Calculated properties

| crystal | system | theory | workfunction [eV] | experiment |
|---|---|---|---|---|
| Mo | (321) surface plane | r²SCAN | 4.2 | work function 4.14 eV ((321) face, relative to emitter average, field emission) |